BaLa2Zn3 (space group P4/mmm), neutral Zn vacancy (VZn) (14-fold site), supercell of 24 atoms by HISS → near-Fermi-level density of states (DOS, window half-width ≈ 0.4 eV) 0.783 states/eV per atom
Ir7Al (space group Fm-3m), Hg substituting for Al, 1 in 4 by r2SCAN+SOC → near-Fermi-level density of states (DOS, window half-width ≈ 0.4 eV) 0.792 states/eV per atom